r2SCAN+rVV10 predicts that tricarbonyl(2,3-dimethylbutadiene)ruthenium adsorbed on a full inhibitor layer of bis(dimethylamino)dimethylsilane (bound by SiMe2(NMe2)2 → SiC6H17N2* + ½ H2; 1.9 per nm²), less one molecule per cell, on clean (0001) facet of Ru (supercell area of 1.57 nm²) has a closest approach of the molecule's C to any surface Ru atom of 1.93 Å, a height of the precursor Ru atom above the topmost heavy atom of the undisturbed layer of -2.4 Å and a sum of the Bader net atomic charges over the adsorbed molecule of -1.70 e.